Q: What does r²SCAN+rVV10 give for BaS3 in P-421m?
A: The max. phonon frequency is 474 cm^-1, the highest zone-centre LO frequency is 474 cm^-1, the average phonon frequency ⟨ω⟩ is 194 cm^-1, the θ<sub>D</sub> (from mean phonon frequency) is 372 K, the largest phonon band gap is 208 cm^-1 and the ZPE is 36.1 meV per atom.